Computed values

r2SCAN+rVV10 gives lead-doped ZrO₂ in the polar Pca2_1 phase, Pb on 9.38% of cation sites with compensating V_O on 4.69% of O sites (stress-free, one Zr₂₉Pb₃O₆₁ SQS, monodomain, 1 = long axis, 3 = polarization direction with fluorite as the nonpolar reference) a frozen-ion piezoelectric constant e33 of 0.63 C/m², an e33^int of -2.28 C/m² and a C33 (clamped-ion) of 384 GPa.
r2SCAN+rVV10 predicts that zinc-doped Hf₀.₅Zr₀.₅O₂ in the polar Pca2_1 phase, Zn on 3.12% of cation sites with compensating V_O on 1.56% of O sites (single-domain (111) epitaxial film at 0% in-plane biaxial strain, single Zr₁₆Hf₁₅ZnO₆₃ SQS, 1 ∥ long axis, 3 ∥ polarization defined relative to the fluorite phase) has a frozen-ion piezoelectric constant e33 of 0.60 C/m², an e33^int of -2.01 C/m² and a C33 (clamped-ion) of 430 GPa.
r2SCAN+rVV10 predicts that magnesium-doped Hf₀.₅Zr₀.₅O₂ in the polar Pca2_1 phase, Mg on 9.38% of cation sites with compensating V_O on 4.69% of O sites (stress-free, one Zr₁₅Hf₁₄Mg₃O₆₁ SQS, monodomain, 1 = long axis, 3 = polarization direction with fluorite as the nonpolar reference) has a frozen-ion piezoelectric constant e33 of 0.50 C/m², an e33^int of -1.36 C/m² and a C33 (clamped-ion) of 431 GPa.
r2SCAN+rVV10 gives Mg-Zr co-doped wurtzite AlN with 8.33% Mg and 8.33% Zr on the cation sites (σ = 0, monodomain, single SQS configuration, Al₄₀Mg₄Zr₄N₄₈) a frozen-ion piezoelectric constant e33 of -0.45 C/m², an e33^int of 2.37 C/m² and a C33 (clamped-ion) of 428 GPa.
r2SCAN+rVV10 predicts that wurtzite Ga0.75Sc0.25N with O on 12.5% of the anion sites and compensating vacancies on 4.17% of the cation sites (stress-free, one quasi-random Ga34Sc12N42O6 cell, single domain) has a frozen-ion piezoelectric constant e33 of -0.77 C/m², an e33^int of 2.28 C/m² and a C33 (clamped-ion) of 366 GPa.
r2SCAN+rVV10 gives wurtzite-structure Al₀.₇₅Sc₀.₂₅N with 8.33% of its cation sites occupied by B ((0001)-oriented film at -3% biaxial strain, single Al₃₂Sc₁₂B₄N₄₈ special quasirandom structure, monodomain) a frozen-ion piezoelectric constant e33 of -0.70 C/m², an e33^int of 2.18 C/m² and a C33 (clamped-ion) of 462 GPa.
r2SCAN+rVV10 gives orthorhombic Pca2_1 ZrO₂:Y (6.25% of cation sites) with compensating vacancies on 1.56% and additional uncompensated vacancies on 1.56% of the O sites (stress-free, one Zr₃₀Y₂O₆₂ SQS, monodomain, 1 = long axis, 3 = polarization direction with fluorite as the nonpolar reference) a frozen-ion piezoelectric constant e33 of 0.60 C/m², an e33^int of -2.22 C/m² and a C33 (clamped-ion) of 411 GPa.
r2SCAN+rVV10 gives barium-doped ZrO₂ in the polar Pca2_1 phase, Ba on 6.25% of cation sites with compensating V_O on 3.12% of O sites (single-domain (111) epitaxial film at 0% in-plane biaxial strain, single Zr₃₀Ba₂O₆₂ SQS, 1 ∥ long axis, 3 ∥ polarization defined relative to the fluorite phase) a frozen-ion piezoelectric constant e33 of 0.56 C/m², an e33^int of -2.30 C/m² and a C33 (clamped-ion) of 391 GPa.
r2SCAN+rVV10 predicts that polar orthorhombic (Pca21) HfO2 with Ni on 6.25% of the cation sites and compensating vacancies on 3.12% of the O sites (stress-free, one quasi-random Hf30Ni2O62 cell, single domain, axis 1 the long one and 3 along the polarization as counted from fluorite) has a frozen-ion piezoelectric constant e33 of 0.54 C/m², an e33^int of -1.42 C/m² and a C33 (clamped-ion) of 449 GPa.
r2SCAN+rVV10 predicts that wurtzite-structure Al₀.₆₇Sc₀.₃₃N with 16.7% of its cation sites occupied by La ((0001)-oriented film at -2% biaxial strain, single Al₂₄Sc₁₆La₈N₄₈ special quasirandom structure, monodomain) has a frozen-ion piezoelectric constant e33 of -0.70 C/m², an e33^int of 2.34 C/m² and a C33 (clamped-ion) of 344 GPa.
r2SCAN+rVV10 gives polar Pca2₁ HfO₂ with anion-site N at 6.25% and charge-compensating O vacancies at 3.12% of the O sites (fully relaxed (zero stress), Hf₃₂O₅₈N₄ supercell, single ferroelectric domain, Voigt axes 1 ∥ long lattice vector and 3 ∥ P counted from fluorite) a frozen-ion piezoelectric constant e33 of 0.54 C/m², an e33^int of -0.95 C/m² and a C33 (clamped-ion) of 468 GPa.
r2SCAN+rVV10 gives Sn-doped polar orthorhombic HfO₂ (Pca2₁) with Sn on 3.12% of cation sites (stress-free, one Hf₃₁SnO₆₄ SQS, monodomain, 1 = long axis, 3 = polarization direction with fluorite as the nonpolar reference) a frozen-ion piezoelectric constant e33 of 0.61 C/m², an e33^int of -2.11 C/m² and a C33 (clamped-ion) of 454 GPa.